MS-B86bl run on CrIrGa2(110) slab in Fm-3m, film 10.7 angstroms in thickness finished: E_vac − EF = 4.7 eV